Q: What does DFT-r2SCAN give for cesium silver bromide (Cs₅AgBr₄) (I4/mmm)?
A: The mean atomic volume is 50 Å^3/atom.

Task: estimate the r2SCAN+rVV10 result for TaWSe₂Te₂ (P3m1).
Answer: mean atomic volume 24 Å^3/atom

Q: What does DFT-HSE06 give for lanthanum platinum germanide (La₂PtGe₃) (Pmm2)?
A: The mean atomic volume is 23 Å^3/atom.

Q: What does DFT-PBEsol give for LaCuSeTe (R-3m)?
A: The mean atomic volume is 26 Å^3/atom.

Q: What does MEAM (force field) give for intermetallic Cr₂Co (Fd-3m) (ε_biax = -1.5% in the (111) plane)?
A: The mean atomic volume is 12 Å^3/atom.

Task: estimate the DFT-r2SCAN result for cadmium tin selenide (Cd₅Sn₃Se₈) (R-3m) (ε_biax = -3% in the (0001) plane).
Answer: mean atomic volume 24 Å^3/atom

Q: What does r2SCAN+D3(BJ)-ATM give for In₅P₂As₂Sb (Cm) (uniaxial strain ∥ [100]: +1.6%)?
A: The mean atomic volume is 28 Å^3/atom.

Q: What does HSE12 give for barium nickel phosphide (BaNi₂P₂) (I4/mmm) (ε_biax = +1.2% in the (001) plane)?
A: The mean atomic volume is 19 Å^3/atom.